DFT results

formula  symmetry  functional  average energy of the filled Cu d states [eV]
Heusler SnCuNi2  -  r²SCAN  -3.05
CuPd2  No. 71  r²SCAN  -2.01